Simulation summary

MgZnO2 (Pmc21) with 12.5% of the Zn sites occupied by Mo (2.6×10²¹ cm⁻³), long-range-ordered alloy, q = 0 dopant with periodic images, r2SCAN lattice of the undoped host, site point group m, no SOC | r2SCAN (remark: not checked against measurements; the host is distorted throughout the cell; another form is close in energy, and other methods may prefer it; the valence band edge is ill-defined) | theoretical centroid of the lowest majority-spin in-gap impurity band above the VBM 1.65 eV | theoretical lower edge of the lowest majority-spin in-gap impurity band relative to the VBM 1.17 eV | theoretical majority-spin lowest impurity band in the gap, top above the valence band maximum 1.83 eV | occupied fraction of the lowest majority-spin defect band in the energy gap 100 % | localisation on the Mo atom of the lowest majority-spin in-gap impurity band 18 % | share on Mo's neighbours of the lowest majority-spin impurity band in the gap 5 %
Mo_Ge-doped rutile-type GeO2 (P42/mnm) at 4.17% Ge-site occupancy (1.5×10^21 cm^-3), periodic dopants in charge state q = 0, undoped lattice parameters from r2SCAN, w/o SOC | TASK on r2SCAN geometries (remark: not checked against measurements) | theoretical centroid of the lowest majority-spin in-gap impurity band above the VBM 1.23 eV | theoretical lower edge of the lowest majority-spin in-gap impurity band relative to the VBM 1.22 eV | theoretical majority-spin lowest impurity band in the gap, top above the valence band maximum 1.23 eV | occupied fraction of the lowest majority-spin defect band in the energy gap 100 % | localisation on the Mo atom of the lowest majority-spin in-gap impurity band 80 % | share on Mo's neighbours of the lowest majority-spin impurity band in the gap 7 %
V-substituted beta-Ga2O3 (C2/m, Ga-site fraction 1.67%, dopant concentration 6.3×10²⁰ cm⁻³), ordered array of neutral impurities, 6 nearest-neighbor O, pure host's r2SCAN lattice, spin-orbit coupling neglected | LAK on r2SCAN geometries (remark: not checked against measurements) | theoretical centroid of the lowest majority-spin in-gap impurity band above the VBM 1.95 eV | theoretical lower edge of the lowest majority-spin in-gap impurity band relative to the VBM 1.95 eV | theoretical majority-spin lowest impurity band in the gap, top above the valence band maximum 1.95 eV | occupied fraction of the lowest majority-spin defect band in the energy gap 100 % | localisation on the V atom of the lowest majority-spin in-gap impurity band 87 % | share on V's neighbours of the lowest majority-spin impurity band in the gap 7 %